With r2SCAN, we obtain for Mg2HgS3 [Fdd2] (remark: without LO-TO splitting) a highest phonon wavenumber at q = 0 (without LO–TO splitting) of 379 cm⁻¹.
With PBEsol+U, we obtain for orthorhombic TaMoO4 [Cmmm] (remark: has imaginary modes; without LO-TO splitting) a highest phonon wavenumber at q = 0 (without LO–TO splitting) of 795 cm⁻¹.